Task: estimate the HSE06 on r2SCAN geometries result for an O atom (bonded to 1 In and 2 Ga; 2.64 Å from the defect) at an O vacancy holding two H (charge +2; as one H on metal and a hydroxyl; the missing O was bonded to 2 In, 1 Ga and 1 Zn; nearest metals Ga at 1.9 Å, In at 2.2 Å, In at 2.6 Å, Zn at 2.6 Å and Zn at 3.5 Å) in underdense amorphous InGaZnO4 of density 4.75 g/cm³ (remark: such values missed their lab check; a learned potential made the glass).
Answer: ¹⁷O quadrupole coupling constant (C_Q) -4.80 MHz